| crystal | system | theory | remark | thermodynamic threshold (T = 0 K) [eV] |
|---|---|---|---|---|
| the gas-phase ion-pair formation e⁻ + InBr3 → InBr2⁺ + Br⁻ + e⁻ | - | CCSD(T)//ωB97X-D3(BJ) | not checked against measurements | 7.70 |
| gas-phase dissociative electron attachment e⁻ + Zr(OMe)2 → Zr(OMe)⁻ + OCH3 | - | PBE0-D3(BJ)//ωB97X-D3(BJ) | not checked against measurements; a ground state's spin is unsure | 4.35 |
| gas-phase dissociative ionization e⁻ + HfCl(NMe2)3 → HfCl(NMe2)2⁺ + NMe2 + 2 e⁻ | - | ωB97M-V//ωB97X-D3(BJ) | not checked against measurements | 10.19 |
| In(OH)⁻ formation by electron attachment to gas-phase InO(OH) with loss of a neutral oxygen atom | - | PBE0-D3(BJ)//ωB97X-D3(BJ) | not checked against measurements | 2.09 |
| electron-impact dissociative attachment of C$_{2}$H gas forming CH and C⁻ | parent molecule: ethynyl radical | CCSD(T)//ωB97X-D3(BJ) | not checked against measurements | 6.26 |
| gas-phase dissociative ionization e⁻ + AlF3(NHMe2) → AlF3⁺ + HNMe2 + 2 e⁻ | - | PBE0-D3(BJ)//ωB97X-D3(BJ) | not checked against measurements | 15.89 |
| gas-phase dissociative electron attachment e⁻ + StBu → (CH3)2CS⁻ + CH3 | parent molecule: tert-butanethiyl radical | CCSD(T)//ωB97X-D3(BJ) | not checked against measurements | 1.13 |
| the gas-phase dissociative electron attachment e⁻ + InMeCl2 → InMeCl + Cl⁻ | - | PBE0-D3(BJ)//ωB97X-D3(BJ) | not checked against measurements | 0.36 |
| the gas-phase dissociative ionization e⁻ + GeMeEt → GeMe⁺ + C2H5 + 2 e⁻ | - | B2GP-PLYP-D3(BJ)//ωB97X-D3(BJ) | not checked against measurements | 9.50 |
| the gas-phase ion-pair formation e⁻ + FeCpCl(CO) → FeCl(CO)⁺ + Cp⁻ + e⁻ | - | B2GP-PLYP-D3(BJ)//ωB97X-D3(BJ) | not checked against measurements; a ground state's spin is unsure | 8.79 |
| the gas-phase ion-pair formation e⁻ + AlCpH → AlCp⁺ + H⁻ + e⁻ | - | B2GP-PLYP-D3(BJ)//ωB97X-D3(BJ) | not checked against measurements | 8.16 |
| the gas-phase dissociative ionization e⁻ + nBuSH → CH3CH2CH2CH2S⁺ (rearranged) + H + 2 e⁻ | parent molecule: 1-butanethiol | CCSD(T)//ωB97X-D3(BJ) | not checked against measurements | 9.86 |
| electron-impact dissociative attachment of GaHFCl gas forming GaHCl and F⁻ | - | ωB97M-V//ωB97X-D3(BJ) | not checked against measurements | 2.08 |
| electron-impact dissociative attachment of WOI$_{2}$ gas forming WI$_{2}$ and O⁻ | - | ωB97M-V//ωB97X-D3(BJ) | not checked against measurements | 6.07 |
| the gas-phase dissociative ionization e⁻ + Zn(NEt2) → Zn⁺ + NEt2 + 2 e⁻ | - | r2SCAN-D4//ωB97X-D3(BJ) | not checked against measurements | 9.94 |
| gas-phase dissociative electron attachment e⁻ + Sc(MeCp)2 → Sc(MeCp) + MeCp⁻ | - | B2GP-PLYP-D3(BJ)//ωB97X-D3(BJ) | not checked against measurements | 2.94 |
| reaction NHBr(g) + e⁻ → NBr⁻(g, weakly bound fragment complex) + H(g) | - | r2SCAN-D4//ωB97X-D3(BJ) | not checked against measurements | 2.15 |
| gas-phase electron-impact dissociative ionization e + AlFI → AlI⁺ + F + 2e | - | ωB97M-V//ωB97X-D3(BJ) | not checked against measurements | 13.30 |
| the gas-phase dissociative ionization e⁻ + TiF4(py) → TiF4⁺ + pyridine + 2 e⁻ | py: pyridine | ωB97M-V//ωB97X-D3(BJ) | not checked against measurements | 15.22 |
| electron-impact dissociative attachment of HfHCl$_{2}$ gas forming HfCl$_{2}$ and H⁻ | - | ωB97M-V//ωB97X-D3(BJ) | not checked against measurements | 2.16 |
| gas-phase ion-pair formation e⁻ + IrMe2 → IrMe⁺ + CH3⁻ + e⁻ | - | B2GP-PLYP-D3(BJ)//ωB97X-D3(BJ) | not checked against measurements | 11.02 |
| the gas-phase ion-pair formation e⁻ + WO(OH) → WO⁺ + OH⁻ + e⁻ | - | ωB97M-V//ωB97X-D3(BJ) | not checked against measurements | 11.14 |
| SnHCl⁻ formation by electron attachment to gas-phase SnH$_{2}$Cl with loss of a neutral hydrogen atom | - | CCSD(T)//ωB97X-D3(BJ) | not checked against measurements | 0.14 |
| the gas-phase dissociative ionization e⁻ + SiMe3(vinyl) → SiMe3⁺ + C2H3 + 2 e⁻ | - | CCSD(T)//ωB97X-D3(BJ) | not checked against measurements | 10.56 |